{"compound": "Mn3B", "space_group": "Cmcm", "method": "r²SCAN", "maximum local magnetic moment [μ_B]": 2.94, "magnetization [T]": 0.00, "absolute spin polarisation at the Fermi level [%]": 0.00, "energy of the lowest non-ferromagnetic order relative to the ferromagnetic state [meV per magnetic atom]": -214.9}
{"compound": "Mn9Fe4Ga11", "space_group": "Cmmm", "method": "r²SCAN", "remark": "the magnetic order is undecided", "maximum local magnetic moment [μ_B]": 3.83, "magnetization [T]": 0.13, "absolute spin polarisation at the Fermi level [%]": 3, "energy of the lowest non-ferromagnetic order relative to the ferromagnetic state [meV per magnetic atom]": -14}
{"compound": "SrCa3Ru4O12", "space_group": "Pm", "method": "r²SCAN", "maximum local magnetic moment [μ_B]": 1.13, "magnetization [T]": 0.40, "absolute spin polarisation at the Fermi level [%]": 100, "energy of the lowest non-ferromagnetic order relative to the ferromagnetic state [meV per magnetic atom]": 48}
{"compound": "triclinic Gd2Ge2O7", "space_group": "#1", "method": "r²SCAN", "remark": "the magnetic order is undecided", "maximum local magnetic moment [μ_B]": 6.88, "magnetization [T]": 0.00, "energy of the lowest non-ferromagnetic order relative to the ferromagnetic state [meV per magnetic atom]": -1}
{"compound": "Mn6SiB2", "space_group": "Immm", "method": "r²SCAN", "maximum local magnetic moment [μ_B]": 2.95, "magnetization [T]": 0.00, "absolute spin polarisation at the Fermi level [%]": 0.00, "energy of the lowest non-ferromagnetic order relative to the ferromagnetic state [meV per magnetic atom]": -84}
{"compound": "rhombohedral CrF3", "space_group": "#167", "method": "r2SCAN+rVV10", "maximum local magnetic moment [μ_B]": 2.37, "magnetization [T]": 0.00, "energy of the lowest non-ferromagnetic order relative to the ferromagnetic state [meV per magnetic atom]": -9, "experimental value": "ordered moment 3 μB (rhombohedral VF3 type, for Cr, neutron diffraction)"}
{"compound": "Mn5Ga2Si", "space_group": "I4/mmm", "method": "r²SCAN", "remark": "the magnetic order is undecided", "maximum local magnetic moment [μ_B]": 3.51, "magnetization [T]": 0.76, "absolute spin polarisation at the Fermi level [%]": 21, "energy of the lowest non-ferromagnetic order relative to the ferromagnetic state [meV per magnetic atom]": -60}
{"compound": "monoclinic Gd2MoO6", "method": "r²SCAN", "remark": "the magnetic order is undecided", "maximum local magnetic moment [μ_B]": 6.85, "magnetization [T]": 0.00, "energy of the lowest non-ferromagnetic order relative to the ferromagnetic state [meV per magnetic atom]": -2}